Pd2Si (P-62m), free-standing 0.96 nm diameter [2-1-10] nanowire, 33 atoms per repeat, as Pd22Si11, 300 K, current along the wire
functional: PBEsol + non-self-consistent spin-orbit coupling on rescaled r2SCAN geometries
remark: not checked against measurements; partly reconstructed from the ideal cut
ballistic conductance at -0.2 eV relative to the Fermi level: 1.12 G₀
ballistic conductance at -0.1 eV relative to the Fermi level: 2.39 G₀
ballistic conductance at +0.1 eV relative to the Fermi level: 1.69 G₀
ballistic conductance at +0.2 eV relative to the Fermi level: 1.81 G₀

TiAl (No. 123), freestanding nanowire (growth direction [100], diameter 1.28 nm), indices of the four-atom cell, 32 atoms per repeat, as Al16Ti16, 300 K, current along the wire
functional: RPBE on rescaled r2SCAN geometries
remark: not checked against measurements
ballistic conductance at -0.2 eV relative to the Fermi level: 4.76 G₀
ballistic conductance at -0.1 eV relative to the Fermi level: 5.14 G₀
ballistic conductance at +0.1 eV relative to the Fermi level: 3.76 G₀
ballistic conductance at +0.2 eV relative to the Fermi level: 5.30 G₀

AuAl2 (No. 225), freestanding nanowire (growth direction [110], diameter 1.16 nm), 25 atoms per repeat, as Al16Au9, 300 K, current along the wire
functional: PBEsol + non-self-consistent spin-orbit coupling on rescaled r2SCAN geometries
remark: not checked against measurements
ballistic conductance at -0.2 eV relative to the Fermi level: 6.05 G₀
ballistic conductance at -0.1 eV relative to the Fermi level: 5.54 G₀
ballistic conductance at +0.1 eV relative to the Fermi level: 7.87 G₀
ballistic conductance at +0.2 eV relative to the Fermi level: 6.68 G₀

Ni (No. 225), freestanding nanowire (growth direction [100], diameter 0.59 nm), 9 atoms per repeat, 300 K, current along the wire
functional: RPBE on rescaled PBEsol geometries
remark: not checked against measurements
ballistic conductance at -0.2 eV relative to the Fermi level: 3.93 G₀
ballistic conductance at -0.1 eV relative to the Fermi level: 3.50 G₀
ballistic conductance at +0.1 eV relative to the Fermi level: 6.02 G₀
ballistic conductance at +0.2 eV relative to the Fermi level: 5.56 G₀

Re (P63/mmc), free-standing 0.77 nm diameter [10-10] nanowire, 15 atoms per repeat, 300 K, current along the wire
functional: PBEsol + non-self-consistent spin-orbit coupling on rescaled r2SCAN geometries
remark: not checked against measurements
ballistic conductance: 2.87 G₀
Sharvin conductance per unit area: 0.485 ×10¹⁵ S/m²
conductance per unit cross section relative to bulk in the ballistic limit: 0.498
conductivity relative to bulk at the same constant relaxation time: 0.189

HfN (Fm-3m), free-standing 0.61 nm diameter [111] nanowire, 20 atoms per repeat, as Hf10N10, 300 K, current along the wire
functional: r²SCAN
remark: not checked against measurements; partly reconstructed from the ideal cut; magnetic here, unlike the bulk, perhaps spuriously; gapped, so only thermal carriers conduct and the value is very unsure; another spin state competes
ballistic conductance: 0.0045 G₀
Sharvin conductance per unit area: 0.0012 ×10¹⁵ S/m²
conductance per unit cross section relative to bulk in the ballistic limit: 0.0010
conductivity relative to bulk at the same constant relaxation time: 0.0001

Ti (No. 194), freestanding nanowire (growth direction [2-1-10], diameter 1.03 nm), 14 atoms per repeat, 300 K, current along the wire
functional: r²SCAN
remark: not checked against measurements; a lower magnetic state may have been missed; magnetic here, unlike the bulk, perhaps spuriously
ballistic conductance at -0.2 eV relative to the Fermi level: 9.78 G₀
ballistic conductance at -0.1 eV relative to the Fermi level: 9.24 G₀
ballistic conductance at +0.1 eV relative to the Fermi level: 5.93 G₀
ballistic conductance at +0.2 eV relative to the Fermi level: 5.54 G₀

HfSi2 (No. 63), freestanding nanowire (growth direction [001], diameter 0.82 nm), 12 atoms per repeat, as Hf4Si8, 300 K, current along the wire
functional: PBEsol + non-self-consistent spin-orbit coupling on rescaled r2SCAN geometries
remark: not checked against measurements; functionals differ widely on its moments
ballistic conductance at -0.2 eV relative to the Fermi level: 2.49 G₀
ballistic conductance at -0.1 eV relative to the Fermi level: 2.90 G₀
ballistic conductance at +0.1 eV relative to the Fermi level: 3.53 G₀
ballistic conductance at +0.2 eV relative to the Fermi level: 4.32 G₀

PdSi (No. 62), freestanding nanowire (growth direction [010], diameter 0.99 nm), 18 atoms per repeat, as Pd9Si9, 300 K, current along the wire
functional: PBEsol on rescaled r2SCAN geometries
remark: not checked against measurements
ballistic conductance: 4.54 G₀
Sharvin conductance per unit area: 0.461 ×10¹⁵ S/m²
conductance per unit cross section relative to bulk in the ballistic limit: 0.924
conductivity relative to bulk at the same constant relaxation time: 0.610